Computed values

InZnAsSe (Pmn2<sub>1</sub>, orthorhombic) by r2SCAN+rVV10 -> D<sub>calc</sub> 5.49 g cm⁻³, energy above the convex hull of competing phases 32 meV per atom, cohesive energy of the solid 3.09 eV/atom
SnAlV<sub>6</sub> (P4/mmm, tetragonal) by r²SCAN -> D<sub>calc</sub> 6.29 g cm⁻³, energy above the convex hull of competing phases 36 meV per atom, cohesive energy of the solid 4.54 eV/atom, N(E<sub>F</sub>) 0.58 per eV per atom
HgZnSeS (R3m) by r2SCAN+rVV10 -> D<sub>calc</sub> 6.55 g cm⁻³, energy above the convex hull of competing phases 84 meV per atom, cohesive energy of the solid 2.58 eV/atom
perovskite URbO<sub>3</sub> by r2SCAN+rVV10 -> D<sub>calc</sub> 7.66 g cm⁻³, energy above the convex hull of competing phases -65 meV per atom, cohesive energy of the solid 6.29 eV/atom
AlSrGeF (P3m1, trigonal) by r²SCAN -> D<sub>calc</sub> 4.14 g cm⁻³, energy above the convex hull of competing phases 124 meV per atom, cohesive energy of the solid 4.31 eV/atom
Cu2TeS (P-4m2) by HSE06 -> D<sub>calc</sub> 5.70 g cm⁻³, energy above the convex hull of competing phases 117 meV per atom
Hf<sub>3</sub>Sc (Cmcm, orthorhombic) by r²SCAN -> D<sub>calc</sub> 10.62 g cm⁻³, energy above the convex hull of competing phases 4 meV per atom, cohesive energy of the solid 5.78 eV/atom, N(E<sub>F</sub>) 0.60 per eV per atom
Sc<sub>10</sub>As<sub>3</sub>Te<sub>3</sub> (P-62m, hexagonal) by GGA-PBEsol -> D<sub>calc</sub> 5.41 g cm⁻³, energy above the convex hull of competing phases 47 meV per atom, N(E<sub>F</sub>) 0.67 per eV per atom